Computed values

* reaction Mo((CH3)3CN)2Cl2* + AlH3* → Mo((CH3)3CN)2Cl* + AlH3Cl* on Mo(110): harmonic transition-state theory on rev-vdW-DF2 (remark: this method missed its lab check on barriers; a lower path, on which other bonds change too, may exist; the barrier may be far too high, as the path may not begin at the reactant's lowest pose) log10 of the forward rate constant in s⁻¹ (200 °C, per site at unit coverages) 4.2, log10 of the forward rate constant in s⁻¹ (300 °C, per site at unit coverages) 5.5, log10 of the forward rate constant in s⁻¹ (400 °C, per site at unit coverages) 6.4
* decomposition of surface-bound RuO₃ to surface-bound RuO₂ and oxygen adatom on Ru(101̄1): harmonic transition-state theory on r2SCAN+rVV10//rev-vdW-DF2 (remark: the same calculation in rev-vdW-DF2 missed its lab check on barriers) log10 of the forward rate constant in s⁻¹ (200 °C) 11.0, log10 of the forward rate constant in s⁻¹ (300 °C) 11.4, log10 of the forward rate constant in s⁻¹ (400 °C) 11.6, log10 of the backward rate constant in s⁻¹ (300 °C, per site at unit coverages) -0.3, log10 of the reaction probability per collision from the gas (300 °C) 0.0